At the transition-state theory on HSE06-D3(BJ)//r2SCAN+rVV10 with a CCSD(T) cluster correction level, the etch step (*O)SiF3 + HF(g) + NH3(g) → *OH + NH3(g) + SiF4(g) (HF breaking the last Si-O back bond, with NH3 as the proton's relay; once the site has reacted with 2 HF) on α-quartz SiO2(10-10) with a vicinal silanol density of 7.6 nm⁻² (in-plane cell area of 1.31 nm²) (remark: r2SCAN+rVV10 missed its lab check on barriers; a higher saddle may lie on the way; a proton is already shared or passed in the adsorbed state) shows a base-10 logarithm of the first-order rate constant in s⁻¹ for reaction of the adsorbed reactant at 25 °C of -11.5, a base-10 logarithm of the first-order rate constant in s⁻¹ for reaction of the adsorbed reactant at 250 °C of -1.1 and a base-10 logarithm of the first-order rate constant in s⁻¹ for reaction of the adsorbed reactant at 600 °C of 4.5.